r2SCAN meta-GGA run on Nd-Pd-Sn compound Nd₃Pd₅Sn₅ (space group C2/m, No. 12) finished: bulk modulus B = 97 GPa
r2SCAN meta-GGA run on ordered Hf₀.₅Zr₀.₅O₂ (space group Cmmm, No. 65) (remark: without LO-TO splitting) finished: highest-frequency Γ mode without LO–TO splitting = 790 cm^-1
r²SCAN+rVV10 run on Au-Tl-Bi compound Au₂TlBi₂ (space group P4/nmm, No. 129), (102) slab finished: vacuum work function = 4.30 eV
HSE06 hybrid DFT run on ZnAlPSe (space group R3m) finished: calculated E_g (direct) = 3.07 eV, calculated energy gap including spin-orbit interaction = 2.85 eV, mass per unit volume = 3.88 g cm⁻³, formation energy ΔE_cp relative to the most competing phases = 18 meV atom⁻¹
r2SCAN meta-GGA run on manganese cobalt boride MnCo₁₀B₃ (space group Fm3̄m, No. 225) finished: highest magnetic moment on any atom = 3.41 Bohr magnetons, spontaneous magnetization = 1.46 T, spin polarization ratio at the Fermi energy (absolute value) = 49 %, energetic preference for ferromagnetism over the lowest-lying alternative ordering = 17 meV per magnetic atom
RPBE run on TiAuGa2 (space group P4/mmm), (111) surface finished: non-dissociative H₂ adsorption energy with the RPBE functional = -0.22 eV
r2SCAN meta-GGA run on zirconium nickel antimonide Zr₅NiSb₃ (space group P6₃/mcm, No. 193) finished: ΔH_f = -0.80 eV per atom
r2SCAN meta-GGA run on lanthanum platinum germanide La₂₇Pt₁₇Ge (space group P1, No. 1) finished: G-modulus = 12 GPa, Young's modulus (Y) = 34 GPa